DFT results

| crystal | symmetry | system | method | remark | substitution energy [eV] |
|---|---|---|---|---|---|
| monoclinic ordered Cs0.4Li0.6Br | C2/m, No. 12 | Te at the Br position (4-fold site), 1 out of 15 | HSE | - | 2.90 |
| hexagonal tungsten disilicide | P6222, No. 180 | As at the W position, 1 out of 9 | SevenNet-0 (machine-learned potential) | - | 2.47 |
| tetragonal Zr4PtAg | P4/mmm, No. 123 | Al at the Pt position, 1 out of 4 | GGA-PBEsol | - | 1.80 |
| orthorhombic Nb5Si2P | Fmmm, No. 69 | Zn at the Si position, 1 out of 8 | SOGGA11 | doubtful: it includes the strain energy of another functional's geometry | 1.26 |
| Pd2BiO4 | P-1 | In substituting for Bi, 1 in 4 | DFT-LDA | doubtful: it includes the strain energy of another functional's geometry | -0.02 |
| L12 MnPt3 | Pm-3m | Pd substituting for Mn, 1 in 8 | HSE | doubtful: it includes the strain energy of another functional's geometry | 2.36 |
| triclinic Cr2Ta2C3 | P-1, No. 2 | W at the Ta position, 1 out of 10 | r²SCAN+SOC | doubtful: it includes the strain energy of another functional's geometry | 1.69 |
| thiospinel Lu2FeS4 | - | Se at the S position, 1 out of 16 | vdW-DF-C09 | doubtful: it includes the strain energy of another functional's geometry | 0.72 |